Compound & Symmetry & Case & Functional & Remark & S at carrier concentration 1e+18 cm⁻³ and T = 900 K [μV K⁻¹] & S at carrier concentration 1e+19 cm⁻³ and T = 900 K [μV K⁻¹] & S at carrier concentration 1e+20 cm⁻³ and T = 900 K [μV K⁻¹] & S at carrier concentration 1e+21 cm⁻³ and T = 900 K [μV K⁻¹] \\
\hline
orthorhombic C$_{10}$H$_8$CdCl$_2$N$_2$ & Pban & free carriers (electrons) & HSE06 with spin–orbit coupling & The electrons are so heavy that they may hop rather than move in bands, which the calculation assumes & -751 & -553 & -354 & -147 \\